Crystal	System	Functional	Remark	C 1s XPS peak position on a binding-energy scale zeroed at the adsorbate-free surface's vacuum level and calibrated with one measured line [eV]
CH₃-terminated amorphous SiO₂ (4.1 Si-CH₃ nm⁻²)	C atom (in a molecule with no bond to the surface; bonded to 3 H and C; one of 2 alike) of intact adsorbed Hf(MeCp)2Me(OMe), adsorbate coverage of 0.69 per nm²	PBEsol ΔSCF on r2SCAN+rVV10 geometries	its lab check passed, but had no case like this; one small patch, and a learned potential made the glass	289.59